Simulation summary

formula & symmetry & method & calculated band-gap energy [eV] \\
\hline
SrPdCl$_{6}$ & R$\bar{3}$m, no. 166 & HSE06 & 1.93 \\
MgTiIrAl & F-43m & HSE06 & 1.61 \\